Calculated properties

Calculations on kasolite (PbUSiO6·H2O) with r2SCAN meta-GGA yield a mean Bader basin volume (Pb) of 22.7 Å³, a mean Bader basin volume (U) of 14.2 Å³, a mean Bader basin volume (H) of 1.9 Å³, a mean Bader basin volume (Si) of 2.9 Å³ and a mean Bader basin volume (O) of 15.3 Å³.